Computed values

## orthorhombic CaCuAl (Pnma, orthorhombic), (1 0 0)-oriented surface, film thickness 10.5 Å
GAM results
N(E) within ~0.2 eV of EF: 0.485 states/eV per atom

## Fe5Pt (R-3m)
MACE-MPA-0 (machine-learned potential) results
remark: not the ground state; doubtful: it relaxed to a cell whose proportions differ from the given one's by over 8%
average volume per atom: 15.0 Å^3/atom

## rhombohedral Sr2MgV2O8 (R-3m, rhombohedral)
PBEsol+U results
remark: doubtful
hole eff. mass (directional harmonic avg.): 1.880 m_0

## monoclinic Sr2Ga2Ge (C2/m, monoclinic), (0 0 1)-oriented surface, film thickness 10.5 Å
r2SCAN+D3(BJ)-ATM results
work function: 2.68 eV